First-principles data

With r2SCAN+rVV10, we obtain for Co_i in AsGeSe (Pnna) a nearest-neighbour Co–Se distance, charge state +2 of 2.44 angstrom, a nearest-neighbour Co–As distance, charge state +1 of 2.37 angstrom, a nearest-neighbour Co–Ge distance, charge state 0 of 2.27 angstrom and a nearest-neighbour Co–Ge distance, charge state -1 of 2.34 angstrom.